First-principles data

transition-state theory on ωB97M-V//r²SCAN+rVV10 predicts that the reaction N-H* + Hf(MeCp)2Me2 → N-Hf(MeCp)Me2* + MeCpH (Hf(MeCp)2Me2 = dimethylbis(methylcyclopentadienyl)hafnium) on a-Si₃N₄ with an areal density of 4.3 per nm² for NH₂ and 4.3 per nm² for NH (surface cell area 2.33 nm², p = 10 Pa) (remark: r2SCAN+rVV10 missed its lab check on sticking probabilities; its edge-sharing tetrahedra may be unusually reactive; one patch of a glass that a learned potential made; the slab has a lower form; with estimated vibrations) has a lg(r_net / s⁻¹) per site, competing pathways excluded, T = 150 °C of -15.6, a lg(r_net / s⁻¹) per site, competing pathways excluded, T = 250 °C of -13.2, a lg(r_net / s⁻¹) per site, competing pathways excluded, T = 350 °C of -11.6 and a lg(r_net / s⁻¹) per site, competing pathways excluded, T = 450 °C of -10.4.

transition-state theory on rev-vdW-DF2//r²SCAN+rVV10 predicts that the reaction [C6H15O3Si]* + Ru(chd)(CO)3 → [C6H15O3Si]Ru(chd)(CO)2* + CO (Ru(chd)(CO)3 = tricarbonyl(1,3-cyclohexadiene)ruthenium) at a full inhibitor layer of trimethoxy(propyl)silane (bound by Si(nPr)(OMe)3 → SiC6H15O3* + ½ H2; 1.9 per nm²) on clean Ru(0001) (surface cell area 1.57 nm², p = 10 Pa) (remark: not checked against measurements; with estimated vibrations) has a lg(r_net / s⁻¹) per site, competing pathways excluded, T = 150 °C of -20.8, a lg(r_net / s⁻¹) per site, competing pathways excluded, T = 250 °C of -17.6 and a lg(r_net / s⁻¹) per site, competing pathways excluded, T = 350 °C of -15.3.

transition-state theory on ωB97M-V//r²SCAN+rVV10 gives the reaction O-H* + Mo(NtBu)2(NMe2)2 → O-Mo(NtBu)(NHtBu)(NMe2)2* (Mo(NtBu)2(NMe2)2 = bis(tert-butylimido)bis(dimethylamido)molybdenum) on methylated a-SiO₂ slab modeling SiOCH, bearing 2.8 Si-CH₃ groups and 1.4 OH groups per nm² (surface cell area 1.45 nm², p = 10 Pa) (remark: r2SCAN+rVV10 missed its lab check on sticking probabilities; one patch of a glass that a learned potential made; the product can fall back, so it assumes a further step that takes 1 s; the slab may have a lower form; with estimated vibrations) a lg(r_net / s⁻¹) per site, competing pathways excluded, T = 150 °C of -1.4, a lg(r_net / s⁻¹) per site, competing pathways excluded, T = 250 °C of -4.5, a lg(r_net / s⁻¹) per site, competing pathways excluded, T = 350 °C of -6.5 and a lg(r_net / s⁻¹) per site, competing pathways excluded, T = 450 °C of -8.0.

transition-state theory on rev-vdW-DF2//r²SCAN+rVV10 predicts that the reaction [C4H9S]* + Hf(NO3)4 → NO3* + [C4H9S]Hf(NO3)3 at a full inhibitor layer of butanethiol (bound by BuSH → C4H9S* + ½ H2; 6.1 per nm²) on clean Cu(111) (surface cell area 1.48 nm², p = 10 Pa) (remark: not checked against measurements; a surface atom is drawn up, over an unknown barrier; an inhibitor lifts off the surface, over an unknown barrier; from a constrained structure, not a true saddle; includes a rearrangement of the surface; the final products' energy is unknown; the top may be a constrained point on the way into the layer; with estimated vibrations) has a lg(r_net / s⁻¹) per site, competing pathways excluded, T = 150 °C of -28.0, a lg(r_net / s⁻¹) per site, competing pathways excluded, T = 250 °C of -22.8 and a lg(r_net / s⁻¹) per site, competing pathways excluded, T = 350 °C of -19.3.

transition-state theory on r²SCAN+rVV10 predicts that the reaction Mo(NtBu)2(NMe2)2 → Mo(NtBu)2(NMe2)* + NMe2* (Mo(NtBu)2(NMe2)2 = bis(tert-butylimido)bis(dimethylamido)molybdenum) at a full inhibitor layer of trimethoxy(propyl)silane (bound by Si(nPr)(OMe)3 → SiC5H13O2* + CH2O* + ½ H2; 2.0 per nm²), less one molecule per cell, on clean Mo(110) (surface cell area 1.54 nm², p = 10 Pa) (remark: not checked against measurements; from a constrained structure, not a true saddle; the inhibitors move aside, over an unknown barrier; the top may be a constrained point on the way into the layer; with estimated vibrations) has a lg(r_net / s⁻¹) per site, competing pathways excluded, T = 150 °C of -15.5, a lg(r_net / s⁻¹) per site, competing pathways excluded, T = 250 °C of -13.7 and a lg(r_net / s⁻¹) per site, competing pathways excluded, T = 350 °C of -12.5.

transition-state theory on r²SCAN+rVV10 gives the reaction MeSO3H → O3SMe* + H* (by O-H scission, with the H going to the surface's N; MeSO3H = methanesulfonic acid) on pristine (100) surface of TiN (surface cell area 1.16 nm², p = 10 Pa) (remark: this method missed its lab check on sticking probabilities; its electronic state is in doubt; no saddle was found; the product can fall back, so it assumes a further step that takes 1 s) a lg(r_net / s⁻¹) per site, competing pathways excluded, T = 150 °C of 4.4, a lg(r_net / s⁻¹) per site, competing pathways excluded, T = 250 °C of 4.4, a lg(r_net / s⁻¹) per site, competing pathways excluded, T = 350 °C of 4.3 and a lg(r_net / s⁻¹) per site, competing pathways excluded, T = 450 °C of 3.2.

transition-state theory on r²SCAN+rVV10 predicts that the reaction Mo(CO)6 → Mo(CO)5* + CO at a full inhibitor layer of 1,2,4-triazole (bound by triazole + OH* → C2H2N3* + H2O; 2.7 per nm²) on amorphous Al2O3 with 7.2 OH per nm² (1.11 nm² cell, gas at 10 Pa) (remark: not checked against measurements; one patch of a glass that a learned potential made; the slab has a lower form; with estimated vibrations) has a lg(r_net / s⁻¹) per site, competing pathways excluded, T = 150 °C of -10.3, a lg(r_net / s⁻¹) per site, competing pathways excluded, T = 250 °C of -8.4 and a lg(r_net / s⁻¹) per site, competing pathways excluded, T = 350 °C of -7.2.

transition-state theory on optB88-vdW//r²SCAN+rVV10 gives the reaction O-H* + Hf(NMe2)4 → O-Hf(NMe2)3* + HNMe2 (Hf(NMe2)4 = tetrakis(dimethylamido)hafnium) at a full inhibitor layer of acetylacetone (enol) (bound by Hacac + OH* → C5H7O2* + H2O; 3.3 per nm²) on amorphous HfO₂ with 6.7×10¹⁴ OH/cm² (surface cell area 1.19 nm², p = 10 Pa) (remark: not checked against measurements; a surface atom is drawn up, over an unknown barrier; from a constrained structure, not a true saddle; one patch of a glass that a learned potential made; the top may be a constrained point on the way into the layer; the true top may be higher; with estimated vibrations) a lg(r_net / s⁻¹) per site, competing pathways excluded, T = 150 °C of -19.4, a lg(r_net / s⁻¹) per site, competing pathways excluded, T = 250 °C of -16.7 and a lg(r_net / s⁻¹) per site, competing pathways excluded, T = 350 °C of -14.9.

transition-state theory on rev-vdW-DF2//r²SCAN+rVV10 gives the reaction [C5H4N]* + Hf(NEtMe)4 → NEtMe* + [C5H4N]Hf(NEtMe)3* (Hf(NEtMe)4 = tetrakis(ethylmethylamido)hafnium) at a full inhibitor layer of pyridine (bound by pyridine → C5H4N* + ½ H2; 4.7 per nm²) on clean W(110) (surface cell area 1.48 nm², p = 10 Pa) (remark: not checked against measurements; a structure isn't fully relaxed; from a constrained structure, not a true saddle; the final products' energy is unknown; with estimated vibrations) a lg(r_net / s⁻¹) per site, competing pathways excluded, T = 150 °C of -76.6, a lg(r_net / s⁻¹) per site, competing pathways excluded, T = 250 °C of -63.4 and a lg(r_net / s⁻¹) per site, competing pathways excluded, T = 350 °C of -54.3.

transition-state theory on ωB97M-V//r²SCAN+rVV10 predicts that the reaction O-H* + MoO2Cl2 → O-MoO2Cl* + HCl at a full inhibitor layer of ethanol (bound by EtOH + OH* → C2H5O* + H2O; 4.1 per nm²), less one molecule per cell, on amorphous TiO₂ with 4.1×10¹⁴ OH/cm² (surface cell area 1.46 nm², p = 10 Pa) (remark: not checked against measurements; from a constrained structure, not a true saddle; one patch of a glass that a learned potential made; the products lie above the transition state; with estimated vibrations) has a lg(r_net / s⁻¹) per site, competing pathways excluded, T = 250 °C of -0.2, a lg(r_net / s⁻¹) per site, competing pathways excluded, T = 400 °C of 0.3 and a lg(r_net / s⁻¹) per site, competing pathways excluded, T = 550 °C of 0.4.

transition-state theory on HSE06-D3(BJ)//r²SCAN+rVV10 gives the reaction aniline → NHPh* + H* (by N-H scission, opening one of the surface's Si-Ge bonds) on Si0.5Ge0.5(100), with OH on each dimer's Si and H on its Ge, on alternate sides of the row (surface cell area 1.22 nm², p = 10 Pa) (remark: r2SCAN+rVV10 missed its lab check on sticking probabilities; a higher saddle may lie on the way; one random arrangement of the alloy; the product can fall back, so it assumes a further step that takes 1 s) a lg(r_net / s⁻¹) per site, competing pathways excluded, T = 150 °C of -3.9, a lg(r_net / s⁻¹) per site, competing pathways excluded, T = 250 °C of -5.2, a lg(r_net / s⁻¹) per site, competing pathways excluded, T = 350 °C of -6.6 and a lg(r_net / s⁻¹) per site, competing pathways excluded, T = 450 °C of -7.5.

transition-state theory on rev-vdW-DF2//r²SCAN+rVV10 predicts that the reaction Mo(NMe2)4 → Mo(NMe2)3* + NMe2* (with further changes of bonds; Mo(NMe2)4 = tetrakis(dimethylamido)molybdenum) on Cu2O(100) with 5.6 bridging OH per nm² (a model of copper's native oxide) (1.43 nm² cell, gas at 10 Pa) (remark: this method missed its lab check on sticking probabilities; a lower path may exist; its electronic state is in doubt; other bonds change too; the product can fall back, so it assumes a further step that takes 1 s; with estimated vibrations) has a lg(r_net / s⁻¹) per site, competing pathways excluded, T = 150 °C of -3.6, a lg(r_net / s⁻¹) per site, competing pathways excluded, T = 250 °C of -4.5, a lg(r_net / s⁻¹) per site, competing pathways excluded, T = 350 °C of -6.4 and a lg(r_net / s⁻¹) per site, competing pathways excluded, T = 450 °C of -7.8.

transition-state theory on optB88-vdW//r²SCAN+rVV10 predicts that the reaction Ru(dmbd)(CO)3 → RuC9H10O3* (in which its C bonds to the surface's O; Ru(dmbd)(CO)3 = tricarbonyl(2,3-dimethylbutadiene)ruthenium) on hydroxylated m-ZrO₂(1̄11) surface (4.5 bridging OH/nm²) (surface cell area 1.33 nm², p = 10 Pa) (remark: r2SCAN+rVV10 missed its lab check on sticking probabilities; the product can fall back, so it assumes a further step that takes 1 s; with estimated vibrations) has a lg(r_net / s⁻¹) per site, competing pathways excluded, T = 150 °C of -9.4, a lg(r_net / s⁻¹) per site, competing pathways excluded, T = 250 °C of -10.7, a lg(r_net / s⁻¹) per site, competing pathways excluded, T = 350 °C of -11.6 and a lg(r_net / s⁻¹) per site, competing pathways excluded, T = 450 °C of -12.3.

transition-state theory on optB88-vdW//r²SCAN+rVV10 gives the reaction N-H* + MoO2(acac)2 → N-MoO(OH)(acac)2* (MoO2(acac)2 = bis(acetylacetonato)dioxomolybdenum) on AlN(0001) with 75% of the surface Al atoms bearing NH₂ and 25% bearing NH₃ (surface cell area 1.00 nm², p = 10 Pa) (remark: r2SCAN+rVV10 missed its lab check on sticking probabilities; a higher saddle may lie on the way; crowded by its periodic images; other bonds change too; the polar slab has an unscreened field; the product can fall back, so it assumes a further step that takes 1 s; with estimated vibrations) a lg(r_net / s⁻¹) per site, competing pathways excluded, T = 150 °C of -8.4, a lg(r_net / s⁻¹) per site, competing pathways excluded, T = 250 °C of -10.1, a lg(r_net / s⁻¹) per site, competing pathways excluded, T = 350 °C of -11.2 and a lg(r_net / s⁻¹) per site, competing pathways excluded, T = 450 °C of -12.0.

transition-state theory on optB88-vdW//r²SCAN+rVV10 predicts that the reaction O-H* + MoCl5 → O-MoCl4* + HCl on 4H-SiC(0001) surface with one OH group bonded to each topmost Si (surface cell area 0.98 nm², p = 10 Pa) (remark: r2SCAN+rVV10 missed its lab check on sticking probabilities; a higher saddle may lie on the way; on the hexagonally stacked one of this polytype's two terraces) has a lg(r_net / s⁻¹) per site, competing pathways excluded, T = 150 °C of -3.4, a lg(r_net / s⁻¹) per site, competing pathways excluded, T = 250 °C of -3.2, a lg(r_net / s⁻¹) per site, competing pathways excluded, T = 350 °C of -3.1 and a lg(r_net / s⁻¹) per site, competing pathways excluded, T = 450 °C of -2.9.

transition-state theory on rev-vdW-DF2//r²SCAN+rVV10 gives the reaction Si2H6 → SiH2(SiH3)* + H* (opening one of the surface's Si-Si bonds) on Si(110), with one H on each top Si atom (1.25 nm² cell, gas at 10 Pa) (remark: this method missed its lab check on sticking probabilities; the product can fall back, so it assumes a further step that takes 1 s; with estimated vibrations) a lg(r_net / s⁻¹) per site, competing pathways excluded, T = 150 °C of -25.0, a lg(r_net / s⁻¹) per site, competing pathways excluded, T = 250 °C of -20.3, a lg(r_net / s⁻¹) per site, competing pathways excluded, T = 350 °C of -18.7 and a lg(r_net / s⁻¹) per site, competing pathways excluded, T = 450 °C of -17.8.